Simulation summary

crystal	symmetry	theory	ε_inf	n	optical anisotropy Δn	R (below E_g)	electronic dipole polarizability [Å³ per formula unit]
β-hafnium nitride iodide	-	HSE06	6.06	2.46	0.193	0.178	9.26
Mg3CrN3	Cmcm	HSE06	7.46	2.73	0.843	0.215	13.2